Calculated properties

[harmonic transition-state theory on optB88-vdW//rev-vdW-DF2] the reaction CHCHCHCHCHCC* → CCHCHCHCHCC* + H* on Mo(110) (remark: the same calculation in rev-vdW-DF2 missed its lab check on barriers): log10 of the rate constant of the forward reaction in s⁻¹ at 200 °C = 8.0, log10 of the rate constant of the forward reaction in s⁻¹ at 300 °C = 8.9, log10 of the rate constant of the forward reaction in s⁻¹ at 400 °C = 9.5, log10 of the reverse rate constant in s⁻¹ at 300 °C, per site at unit coverages = 5.5
[harmonic transition-state theory on optB88-vdW//rev-vdW-DF2] the reaction CH3C(O)O* → CH2C(O)O* + H* on Ru(10-15) (remark: the same calculation in rev-vdW-DF2 missed its lab check on barriers): log10 of the rate constant of the forward reaction in s⁻¹ at 200 °C = 1.8, log10 of the rate constant of the forward reaction in s⁻¹ at 300 °C = 3.6, log10 of the rate constant of the forward reaction in s⁻¹ at 400 °C = 4.8, log10 of the reverse rate constant in s⁻¹ at 300 °C, per site at unit coverages = 6.0